r2SCAN+rVV10 predicts that Ar (100) grown on ZnGa$_2$O$_4$ (100) has an interface dipole (ID) of -0.314 eV.